Simulation summary

compound & case & method & remark & result \\
\hline
otherwise Cl-saturated Si(001)(2×1) & reaction B2H6(g) → BH3* + BH3(g) (dissociative adsorption) at the two atoms of one dimer (bare Si and bare Si), 2.36 nm² supercell & RPBE//r²SCAN+rVV10 & not checked against measurements & E$_{ads}$ before reaction (negative = bound) 0.08 eV; reaction energy from separated reactants to separated products 0.25 eV \\
amorphous SiO2 with 4.1 F per nm² & ligand transfer F* + AlCl(CH3)2 → Cl* + AlF(CH3)2, which hands Cl to a top Si atom (originally bonded to 3 O and 1 F), 1.45 nm² cell & ωB97M-V//r²SCAN+rVV10 & not checked against measurements; one patch of a glass that a learned potential made & E$_{ads}$ before reaction (negative = bound) -0.82 eV; reaction energy from the separated reactants to the separated products 0.33 eV \\